Simulation summary

When FeNi9Ga2 (space group P4/mmm) is calculated with DFT-r2SCAN (remark: metallic, and in good metals electrons carry most of the heat), the K/μ is 2.07, the vl is 6.09 km s⁻¹, the shear wave velocity is 3.30 km s⁻¹, the mean sound velocity vm is 3.68 km s⁻¹, the θD is 493 K and the minimal lattice thermal conductivity (k_min) is 1.4 W/m-K.